DFT results

r2SCAN meta-GGA run on K2ZrSi3O9 (space group P63/m) finished: VB1–VB2 splitting = 0.00 eV